Relaxed structures from a DFT study of an O vacancy near the interface of Al2O3/SiO2 on Si(001)

They can include metastable forms and reference structures, such as a clean host or a free molecule. Learned potentials proposed many of the starting structures, and made any amorphous part.

A periodic cell (Al84H8O237Si236, charge +1, net moment 1 μB), relaxed in HSE06:
565
Lattice="10.8885 10.8885 0 -10.8885 10.8885 0 -0.3053 0.1939 35.7492" pbc="T T T"
Si -3.794 7.095 0.08
Si -3.763 17.993 0.078
Si 1.062 6.57 0.268
Si 1.091 17.484 0.329
Si -1.628 9.373 0.392
Si 9.312 9.352 0.392
Si -4.216 12.048 0.426
Si 6.626 12.033 0.409
Si -1.049 4.289 0.517
Si -6.5 9.957 0.456
Si 4.335 9.95 0.543
Si 3.629 14.443 0.537
Si -7.271 14.45 0.491
Si -1.011 15.209 0.486
Si -8.933 12.736 0.565
Si 2.02 12.682 0.612
Si -5.394 8.172 1.515
Si 5.509 8.168 1.518
Si 2.704 5.437 1.584
Si -2.715 5.535 1.589
Si 0.013 8.208 1.633
Si 2.725 16.324 1.614
Si -2.691 16.425 1.582
Si 8.189 10.899 1.734
Si -5.433 13.616 1.699
Si 0.169 13.631 1.729
Si 5.464 13.608 1.734
Si 0.025 19.095 1.682
Si 0.15 2.751 1.773
Si -2.709 10.897 1.781
Si -8.045 11.009 1.892
Si 2.883 11.029 2.004
Si -6.761 6.829 2.917
Si 4.131 6.814 2.899
Si -1.287 1.376 3.031
Si -4.042 4.154 2.979
Si -1.347 6.855 3.03
Si 6.824 9.502 3.04
Si 1.391 9.552 3.041
Si -1.275 12.281 3.026
Si -4.042 15.044 2.961
Si 1.433 4.158 3.128
Si -4.087 9.503 3.054
Si -9.486 9.56 3.054
Si 1.424 15.036 3.126
Si -1.347 17.732 3.053
Si -6.665 12.324 3.233
Si 4.246 12.343 3.303
Si 2.788 8.166 4.342
Si -2.666 13.664 4.342
Si -5.41 16.38 4.343
Si -2.663 2.774 4.353
Si -5.409 5.498 4.355
Si 0.008 5.491 4.42
Si -8.099 8.173 4.36
Si -2.691 8.196 4.415
Si -10.845 10.918 4.421
Si 0.045 10.919 4.414
Si 0.011 16.368 4.431
Si -2.689 19.087 4.423
Si -5.367 10.865 4.487
Si 5.557 10.863 4.502
Si -8.094 13.692 4.486
Si 2.796 13.712 4.513
Si 1.416 6.837 5.74
Si 1.412 17.726 5.747
Si -1.328 4.108 5.774
Si -4.053 6.836 5.756
Si -6.771 9.526 5.79
Si 4.125 9.519 5.776
Si -1.325 9.567 5.767
Si -9.481 12.292 5.777
Si -3.986 12.284 5.75
Si 1.407 12.291 5.777
Si 6.919 12.283 5.771
Si -6.726 15.047 5.795
Si -1.337 14.993 5.777
Si 4.158 15.067 5.814
Si -4.058 17.72 5.752
Si -1.319 20.45 5.777
Si 0.05 2.757 7.147
Si -2.691 5.48 7.121
Si 2.765 5.495 7.138
Si 0.056 8.2 7.1
Si 5.489 8.177 7.149
Si -8.128 10.917 7.126
Si -2.661 10.932 7.143
Si 2.768 10.914 7.116
Si -5.364 13.64 7.103
Si 0.045 13.642 7.147
Si 5.526 13.644 7.105
Si -2.695 16.37 7.122
Si 0.057 19.086 7.112
Si -5.398 8.182 7.153
Si 8.242 10.931 7.157
Si 2.764 16.398 7.154
Si -1.288 1.384 8.517
Si -4.045 4.126 8.482
Si 1.416 4.128 8.511
Si -1.304 6.842 8.47
Si 4.11 6.842 8.514
Si -6.776 6.852 8.524
Si -9.477 9.547 8.48
Si 1.412 9.547 8.469
Si -4.027 9.561 8.501
Si 6.864 9.555 8.499
Si -6.741 12.285 8.457
Si -1.301 12.271 8.508
Si 4.149 12.285 8.453
Si -4.049 15.013 8.48
Si 1.41 15.019 8.51
Si -1.307 17.728 8.476
Si -2.664 2.783 9.813
Si -5.429 10.903 9.842
Si 0.062 10.878 9.841
Si 5.462 10.9 9.835
Si -8.07 13.653 9.844
Si -2.669 13.67 9.813
Si 2.817 13.657 9.836
Si -5.429 5.465 9.854
Si 0.052 5.511 9.87
Si -8.135 8.211 9.881
Si -2.646 8.197 9.86
Si 2.75 8.205 9.87
Si -10.822 10.878 9.854
Si -5.431 16.35 9.853
Si 0.049 16.399 9.875
Si -2.645 19.084 9.866
Si -9.413 12.233 11.139
Si 1.467 12.239 11.123
Si -4.06 12.314 11.115
Si 6.832 12.31 11.107
Si -1.321 4.136 11.193
Si -4.056 6.83 11.172
Si 4.107 9.541 11.24
Si -1.327 15.023 11.195
Si -4.058 17.715 11.171
Si 1.404 6.873 11.275
Si -6.779 9.545 11.253
Si -1.251 9.513 11.255
Si -6.776 15.035 11.28
Si 4.112 15.036 11.277
Si 1.406 17.763 11.278
Si -1.246 20.399 11.264
Si 0.135 2.743 12.409
Si -2.675 10.97 12.41
Si 8.216 10.973 12.409
Si 0.132 13.63 12.406
Si -2.728 5.484 12.55
Si 5.528 13.635 12.54
Si -5.408 8.145 12.576
Si 5.475 8.144 12.57
Si -8.145 10.905 12.617
Si 2.738 10.912 12.592
Si -5.362 13.642 12.553
Si -2.733 16.372 12.553
Si 2.734 5.525 12.68
Si 2.736 16.415 12.681
Si 0.09 8.179 12.752
Si 0.101 19.067 12.764
Si -1.27 1.438 13.696
Si -4.017 9.623 13.745
Si 6.869 9.623 13.735
Si -1.276 12.329 13.694
Si -4.009 4.073 13.95
Si 1.301 4.085 13.927
Si -6.76 12.308 13.873
Si 4.125 12.305 13.86
Si 1.299 14.974 13.922
Si -1.381 6.732 14.008
Si -4.016 14.974 13.967
Si -1.377 17.618 14.004
Si -6.716 6.833 14.099
Si 4.165 6.835 14.095
Si 1.458 9.634 14.145
Si -9.416 9.62 14.18
Si -2.211 3.059 15.079
Si -2.498 8.506 15.098
Si -5.472 10.817 15.108
Si 5.41 10.813 15.096
Si -2.217 13.947 15.079
Si -2.495 19.396 15.079
Si -0.541 4.859 15.201
Si -0.323 10.83 15.218
Si 10.572 10.829 15.222
Si -7.962 13.841 15.18
Si 2.927 13.841 15.168
Si -0.542 15.745 15.201
Si 5.265 15.988 15.329
Si 3.188 8.561 15.41
O -1.271 9.521 15.371
Si -5.635 16.002 15.353
O -1.272 20.414 15.361
Si -7.673 8.545 15.454
O -6.492 9.643 15.609
O 4.387 9.638 15.592
O -6.858 14.961 15.594
O 4.036 14.956 15.582
H -4.821 11.428 16.292
H 6.057 11.423 16.283
O -2.592 13.111 16.461
O 8.306 13.121 16.467
H -0.151 5.176 16.602
O -3.158 8.338 16.592
O 7.731 8.34 16.57
O -8.546 13.262 16.59
O 2.339 13.268 16.579
H -0.149 16.063 16.601
O -0.451 0.656 16.693
O -0.454 11.545 16.69
O -5.069 5.347 16.835
O -5.106 16.26 16.869
O -7.926 8.165 17.047
O 2.872 8.208 16.994
Si -1.705 12.22 17.499
Si 9.193 12.228 17.505
Si -2.804 18.718 18.034
O -3.008 6.24 18.072
Si -2.801 7.819 18.054
O -3.01 17.137 18.051
O 3.831 10.414 18.231
Si -8.304 13.266 18.177
Si 2.579 13.278 18.166
Si -4.384 5.409 18.283
O -7.05 10.4 18.256
O -2.574 11.164 18.343
Si -4.385 16.317 18.302
Si 3.232 8.918 18.4
O 8.322 11.178 18.35
O -1.064 2.432 18.519
Si -7.612 8.895 18.457
O -6.736 12.89 18.55
O 4.147 12.903 18.54
O -1.083 13.315 18.515
O -1.308 8.053 18.633
O -1.317 18.949 18.631
O 2.314 3.827 18.869
O -9.254 12.177 18.891
O 1.626 12.191 18.878
O 2.306 14.729 18.856
O -3.954 4.013 18.974
O -3.952 14.915 18.982
O 7.079 8.664 19.116
O -3.801 8.64 19.162
O -9.035 9.011 19.25
O 1.832 9.061 19.23
Si -6.558 11.487 19.326
Si 4.326 11.495 19.306
O -5.229 6.148 19.398
O 5.704 6.165 19.45
O 4.182 8.23 19.451
O -6.664 8.281 19.565
Al -3.283 10.361 19.689
Al 7.601 10.366 19.686
O -5.053 11.122 19.903
O 5.83 11.131 19.884
Al 5.718 7.768 20.029
Si -0.939 2.715 20.077
Al -5.142 7.705 20.079
Si -0.948 13.6 20.07
O 0.103 3.908 20.3
Si -1.204 8.019 20.26
O 0.091 14.797 20.282
Si -1.226 18.912 20.258
Si 1.718 4.026 20.365
Si 1.704 14.92 20.351
Si -3.82 3.797 20.571
O -1.708 9.547 20.622
O 9.16 9.55 20.624
Al -9.351 11.908 20.586
Al 1.535 11.911 20.57
Si -3.822 14.688 20.576
O 3.483 11.591 20.741
O -0.346 1.326 20.827
O -2.349 3.095 20.755
Si 1.565 8.781 20.768
O -7.398 11.591 20.76
O -0.347 12.215 20.818
O -2.354 13.979 20.758
Si 1.551 19.66 20.788
O -1.96 6.804 20.913
O 0.272 7.881 20.863
O -1.979 17.692 20.91
O 0.244 18.782 20.873
O 2.167 5.406 20.974
O -4.986 13.702 21.049
O 5.904 13.701 21.048
O 2.13 16.305 20.966
O 2.137 13.555 21.246
O 2.142 2.659 21.263
O -3.091 11.346 21.296
O 7.794 11.358 21.293
Al -4.648 12.069 21.425
Al 6.232 12.064 21.412
O -9.502 10.268 21.508
O 1.379 10.271 21.496
O -3.739 5.044 21.634
Al -1.401 10.973 21.646
O 6 8.131 21.69
Al 9.478 10.976 21.653
O -3.733 15.92 21.663
O -4.836 7.898 21.785
O 2.542 8.158 21.922
O 2.499 19.028 21.959
Al -2.1 5.625 22.169
Al 2.865 6.39 22.18
Al 3.541 12.809 22.23
Al -2.083 16.508 22.164
Al 2.828 17.264 22.191
Al -7.345 12.802 22.251
O 4.486 5.829 22.539
O 4.449 16.706 22.515
O -5.741 12.042 22.803
O 5.133 12.028 22.783
O -1.042 4.529 22.919
O -1.026 15.409 22.907
Al -4.65 5.976 23.032
Al -8.546 9.906 23.08
Al 2.334 9.922 23.063
Al -4.619 16.791 23.093
Al 5.559 8.644 23.238
Al -5.331 8.613 23.26
O -0.901 10.876 23.255
O 9.991 10.875 23.263
O -8.283 11.695 23.41
O 2.591 11.706 23.382
O -6.846 9.532 23.499
O -2.844 6.443 23.561
O 4.019 9.525 23.59
O -7.547 14.038 23.571
O 3.351 14.044 23.552
O -2.821 17.304 23.575
O 2.327 5.836 23.789
O 2.316 16.711 23.804
Al 3.989 4.758 23.948
Al 4.007 15.649 23.936
O -4.511 9.978 24.111
O 6.385 10.003 24.1
O -5.029 15.401 24.102
O 5.871 15.442 24.066
Al -5.988 10.982 24.166
Al 4.914 11.005 24.176
O 0.499 2.458 24.27
O -5.121 7.268 24.324
O 5.822 7.281 24.275
O 0.492 13.348 24.265
Al -0.776 3.738 24.392
Al -0.777 14.628 24.39
Al -0.708 1.151 24.498
O -0.164 7.523 24.487
Al -0.719 12.042 24.49
Al -8.69 13.061 24.545
Al 2.198 13.074 24.518
O -0.15 18.422 24.491
O 1.65 9.414 24.618
O -9.218 9.429 24.66
Al -1.898 7.202 24.803
Al -1.881 18.09 24.809
O -1.928 2.357 24.918
Al 1.028 6.277 24.85
O -1.939 13.249 24.921
Al 1.03 17.169 24.864
O -2.052 19.829 25.048
O -2.073 8.938 25.054
Al -0.151 9.258 25.239
Al -0.144 20.152 25.254
O -0.06 4.963 25.439
O -0.072 15.86 25.439
Al 7.326 9.633 25.542
Al -3.589 9.61 25.569
O 4.074 4.689 25.727
Al 3.15 9.38 25.652
O -0.135 11.034 25.733
O 4.098 15.615 25.719
Al -7.776 9.413 25.758
O -6.73 10.936 25.77
O -11.004 11.043 25.754
O 4.159 10.957 25.762
Al -4.984 15.12 25.835
Al 5.934 15.148 25.797
O 3.774 7.757 25.927
Al -5.518 7.192 26.045
Al 5.421 7.208 26.001
O -7.159 7.789 25.97
O -5.127 13.19 26.016
O 5.78 13.209 25.984
Al -3.271 13.005 26.23
Al 7.631 13.021 26.221
O 2.667 13.073 26.222
O -3.214 11.115 26.334
O 7.705 11.125 26.327
O -8.245 13.023 26.263
O -3.28 3.932 26.384
O -3.304 14.803 26.413
O 1.496 6.544 26.539
O -2.047 6.75 26.532
O -2.037 17.635 26.539
O 6.257 8.668 26.631
O 1.469 17.457 26.557
O -4.609 5.851 26.74
O -4.692 8.673 26.671
O -4.61 16.74 26.718
Al 4.325 12.605 26.831
Al -6.577 12.575 26.858
O -0.163 9.068 27.055
O -0.158 19.962 27.072
Al 0.276 5.353 27.218
Al 0.272 16.234 27.22
Al 3.31 4.686 27.272
Al -2.917 5.389 27.326
O 2.5 9.203 27.312
Al 3.335 15.578 27.268
Al -2.922 16.271 27.324
O -8.396 9.218 27.428
Al 2.645 7.442 27.537
Al -10.721 10.989 27.495
Al 0.16 10.978 27.467
O 1.633 4.212 27.586
O 1.647 15.112 27.559
Al 2.623 18.328 27.567
O -0.06 2.059 27.716
Al -1.304 7.934 27.738
O -0.069 12.954 27.68
Al -1.292 18.813 27.747
O -1.243 4.523 27.834
Al 1.652 13.294 27.849
O -1.245 15.403 27.833
Al 1.658 2.406 27.91
O 3.897 6.186 27.981
O -2.795 12.78 27.975
O 8.111 12.794 27.967
O -6.721 14.19 28.016
O 4.18 14.201 28.013
O 3.903 17.097 27.983
Al -2.776 10.95 28.076
Al 8.123 10.966 28.074
O 1.755 11.457 28.053
O -2.724 8.916 28.249
O -9.148 11.449 28.177
O 8.19 8.908 28.27
Al -1.423 2.867 28.428
Al 6.404 8.762 28.436
O 4.358 11.591 28.412
Al -1.429 13.735 28.417
O -0.329 6.625 28.499
Al -4.51 8.781 28.466
Al 3.028 10.354 28.48
O -6.553 11.582 28.478
O -0.324 17.503 28.525
Al -7.88 10.347 28.637
O -1.117 10.857 28.724
O 9.78 10.859 28.759
O 4.641 9.026 28.879
O -6.305 9.057 28.996
O -4.238 10.705 29.025
O 6.669 10.719 29.009
O -2.82 5.763 29.347
O -2.823 16.631 29.341
O 6.039 7.14 29.432
O 2.314 7.239 29.413
O 2.323 18.116 29.448
O -4.865 7.17 29.459
O 2.239 13.579 29.648
O 2.26 2.731 29.716
Al -0.997 5.303 29.668
Al -6.759 6.73 29.714
Al 4.121 6.719 29.695
Si 5.459 11.581 29.713
Al -1.021 16.153 29.658
Si -5.42 11.581 29.756
Al 4.016 14.13 29.788
Al -6.852 14.154 29.785
O -1.525 14.407 30.044
O -1.527 3.543 30.053
O 0.797 4.844 30.248
O 2.831 9.879 30.191
O 5.349 13.082 30.234
O 0.804 15.683 30.21
O -5.543 13.086 30.267
Si -0.933 10.745 30.367
Si 9.942 10.753 30.396
O 4.11 15.904 30.436
O 4.102 5.008 30.453
Si -3.778 6.486 30.477
Si 4.312 9.233 30.504
O -8.033 9.961 30.465
Si -3.781 17.367 30.466
Si -6.546 9.236 30.633
Al 1.222 6.71 30.73
O -1.19 9.2 30.695
O 0.565 11.069 30.697
Al 1.216 17.467 30.707
O -1.133 20.076 30.73
O -10.329 11.06 30.786
O 5.143 10.544 30.943
Si 1.389 14.284 30.913
Si 1.376 3.46 30.956
O -0.634 6.631 31.007
O -5.697 10.556 31.024
O -1.953 11.787 30.968
O 8.932 11.792 31.002
O -0.671 17.44 31.026
O 4.332 7.813 31.171
O -3.028 7.652 31.297
O -6.56 7.797 31.252
O -3.024 18.546 31.282
Al -1.457 2.513 31.486
Al 1.708 10.128 31.506
Al -1.446 13.377 31.479
Si -1.475 7.909 31.584
Al -9.386 9.923 31.566
Si -1.471 18.756 31.568
O -4.317 5.611 31.733
O -4.304 16.5 31.732
O 0.264 2.68 31.752
O 0.273 13.568 31.758
O 1.183 19.09 31.81
O 1.189 8.448 31.939
O 2.769 14.413 31.851
O 2.689 3.623 31.964
Si 3.374 5.098 32.003
O 2.229 6.161 32.028
Si 3.393 15.912 31.985
O 2.188 16.909 32.056
O -2.59 13.793 32.644
O -2.587 2.918 32.664
O 2.611 10.943 32.707
O 4.459 5.344 33.135
O -1.058 8.07 33.137
O 4.461 16.169 33.13
O -0.998 18.963 33.125
Si -4.846 5.563 33.299
Si -4.84 16.454 33.296
O -9.816 9.91 33.409
Si 0.595 19.15 33.352
Si 0.517 8.381 33.455
O 0.653 9.897 33.989
Si -3.145 3.137 34.11
O -4.244 4.316 34.081
Si -3.123 14.045 34.092
O -4.281 15.168 34.052
Si 2.026 10.781 34.177
O -4.597 6.814 34.315
O -4.54 17.69 34.314
O 1.144 7.367 34.532
O 1.194 18.398 34.609
O -7.734 9.93 34.832
O -9.453 12.157 34.809
O 7.015 12.749 34.785
O -3.783 12.766 34.828
H -7.237 14.868 34.821
Si -9.243 10.55 34.906
O 1.597 12.173 34.869
H 3.663 14.869 34.866
O -1.92 3.59 35.05
O 3.028 9.84 35.042
H 9.633 10.23 34.972
H -1.415 10.311 34.981
O -1.891 14.589 34.972
O 7.934 8.457 35.531
O -3.002 8.457 35.553
O -0.293 16.54 35.629
O -0.333 5.602 35.651
O 5.183 11.148 35.702
O -5.644 11.158 35.674
